formula & space group & system & theory & electron effective mass m* [m_e] \\
\hline
ZnSn₃O₄ & Amm2 & 2D form, 2-layer stack & BEEF-vdW & 0.52 \\